Computed values

At the PBEsol+DMFT level, a neutral O vacancy (site 3 of 8) in ScAlNb2O8 (Cm) (36-atom cell) shows a largest lasting magnetic moment of any d shell in the paramagnetic regime of 1.519 μ_B and a largest instantaneous d-shell magnetic moment of 1.949 μ_B.